Simulation summary

Within HISS, a near-interface Ge DB (three Ge back bonds) with extra Cl in SiO2/Ge(001) (depth in Ge = 1.0 Å, relative to interface 2) (remark: one site in one model; the site was built around H, so may be tight; a lower structure may be missing; not checked against measurements) is found to have a defect passivation energy with chemical potentials set by Cl2 molecules (Fermi energy at Ge midgap, negative if exothermic) of -1.68 eV and an energy of the passivation reaction consuming HCl and liberating 1/2 H2, for a Fermi level in the middle of the Ge gap (negative values exothermic) of -0.66 eV. Within DFT-r2SCAN, a vacancy on an As site with Cl incorporated, near the interface of Al2O3 on In0.5Ga0.5As(001) with As termination (in the In0.5Ga0.5As, 1.1 Å away from interface 1 with Al2O3, top (001) face, arsenic termination) (remark: one site in one model; not checked against measurements) is found to have a passivation energy ΔE_pass w.r.t. molecular Cl2 at E_F − E_VBM = E_g/2 in In0.5Ga0.5As (< 0 if exothermic) of -2.77 eV and a passivation reaction energy (negative if exothermic) from HCl, releasing 1/2 H2, Fermi level at mid-gap of In0.5Ga0.5As of -1.80 eV. a dangling bond on a Ga atom bonded to three As, with Cl added, near the interface of HfO2 on GaAs(110) (depth 0.9 Å in GaAs, interface 2 = lower (110) GaAs face meeting HfO2) was studied in HISS (remark: one site in one model; the site was built around H, so may be tight; a lower structure may be missing; the passivant also bonds to other atoms; not checked against measurements), where its passivation energy ΔE_pass w.r.t. molecular Cl2 at E_F − E_VBM = E_g/2 in GaAs (< 0 if exothermic) equals -2.02 eV and its passivation reaction energy (negative if exothermic) from HCl, releasing 1/2 H2, Fermi level at mid-gap of GaAs equals -1.00 eV. Within r2SCAN+rVV10, the Cl-decorated V_O near the interface between amorphous HfO2 and monolayer WSe2 (2.0 Å into the a-HfO2 from interface 1) (remark: one site in one model; the defect moves or rebonds away from this site; includes a wider rearrangement of the stack; a lower structure may be missing; not checked against measurements) is found to have a passivation ΔE referenced to molecular Cl2, midgap Fermi level of single-layer WSe2, negative if exothermic of -3.45 eV and a passivation reaction energy (negative if exothermic) from HCl, releasing 1/2 H2 (Fermi level at mid-gap of monolayer WSe2) of -2.49 eV.